Calculated properties

monoclinic Rb3SbCl6 in P21/c; r2SCAN+rVV10; nearest-neighbour bond length d(Sb–Cl): 2.65 Å; nearest-neighbour bond length d(Rb–Cl): 3.15 Å
NaPbIF2 in Cmcm; DFT-r2SCAN; mh* (∥ a): 0.49 m0; c-axis hole mass mh,c: 0.64 m0
cubic YbIn3 in Pm-3m; DFT-r2SCAN; stiffness matrix element C11: 89.5 GPa; stiffness matrix element C12: 32.9 GPa; stiffness matrix element C44: 37.0 GPa
monoclinic SrIn2P2 in P21/m; r2SCAN+rVV10; n(In 5s) per atom summed over filled states: 1.1; band center ε_5s − E_VBM of occupied In states: -6.06 eV; n(In 5p) per atom summed over filled states: 1.8; n(P 3p) per atom summed over filled states: 4.2; band center ε_3p − E_VBM of occupied P states: -2.79 eV